DFT results

Calculations on P on the As site (site 1 of 2) in ordered Cu2Sb0.25As0.75 [Amm2] (1 of 6 replaced) with DFT (PBE) yield an electronic density of states near the Fermi level (within about 0.4 eV) of 0.322 states/eV per atom.